Calculated properties

orthorhombic Ca(N3)2 (calcium azide) [Fddd, no. 70], (001) facet by r2SCAN => E_surf 0.3 J/m2
rhombohedral Ta5Ga2C3 [R-3m, no. 166] by r2SCAN => degree of cancellation of the positive thermal expansivity contribution by negative-γ phonon modes at T = 300 K (r2SCAN meta-GGA) 0.00 %, r2SCAN full-QHA average linear CTE at 300 K 7.1 10⁻⁶/K